According to PBEsol, Si: the Si(001) surface with 1 Ge and 2 Si added, structure c05d9b has an energy relative to the starting structure of -0.44 eV.
At the DFT (r2SCAN) level, MoS2: monolayer MoS2 with 1 C and 1 H added, and 3 S removed, structure 32b55a shows an energy relative to the starting structure of -0.51 eV.
At the PBEsol level, HfO2: the (−111) surface of monoclinic HfO2 with 4 H added and 1 O removed, structure 123540 shows an energy relative to the starting structure of -0.42 eV.
At the PBEsol level, Cu: the Cu(111) surface with 2 Cu and 1 Si added, structure dcd416 shows an energy relative to the starting structure of -0.54 eV.
At the DFT (r2SCAN) level, GaAs: GaAs with 3 As added, in charge state −1, structure a0e6c9 shows an energy relative to the starting structure of -0.09 eV.
At the PBEsol level, Ru: the Ru(0001) surface with 1 N, 1 O, 1 Ru and 1 H added, structure 8fece1 shows an energy relative to the starting structure of -0.91 eV.
At the PBEsol level, ZrO2: monoclinic ZrO2 with 2 N and 3 H added, in charge state +1, structure 80b3bc shows an energy relative to the starting structure of 0.04 eV.
According to PBEsol, SiC: 4H-SiC with 3 Si added and 2 C removed, structure eb98d3 has an energy relative to the starting structure of -0.15 eV.